Simulation summary

According to rVV10, triclinic C8H7BrO2 in P-1 (remark: without LO-TO splitting) has a highest-frequency Γ mode without LO–TO splitting of 3123 1/cm.

At the OFR2 level, cubic Ir3Fe in Pm-3m shows a calculated band-gap energy of 0.00 eV.

At the HSE06 level, rhombohedral CdS in R3m (4.5 GPa) shows an a of 4.077 Å, a lattice parameter c of 29.86 Å, a density of 5.023 g cm⁻³, a mean nearest-neighbour distance of 2.493 Å, a d_min(S–first shell) of 2.492 Å and a maximum first-shell S–neighbour separation r_max of 2.497 Å. As measured, CdS (greenockite, hexagonal, P63mc) at ambient pressure has a density of 4.82 g/cm³.

According to vdW-DF-C09, rhombohedral Mn3TaHf2 in R-3m has a total magnetic moment per atom of 0.41 μB/atom.